Calculated properties

We ran HSE06 on a (001) slab of orthorhombic AlYO₃ (d_slab = 5.2 Å) and found that its mean distance to the nearest neighbour is 1.885 Å, its distance between the film's outermost nuclei is 4.407 Å and its shortest distance between two atoms is 1.782 Å.
When a (101̄0) slab of Mg₃Ca [P6₃/mmc, no. 194] (d_slab = 11.7 Å) is calculated with r2SCAN+D4, the work function is 2.92 eV.
When NbHf₂Sb [P4/mmm, no. 123] is calculated with r2SCAN-L (remark: doubtful: it includes the strain energy of another functional's geometry), the energy of formation is -0.33 eV/atom.
We ran r2SCAN+rVV10 on a (100) slab of Al₂Y₄O [I4/mmm, no. 139] (d_slab = 9.1 Å) and found that its surface energy is 1.31 J/m2.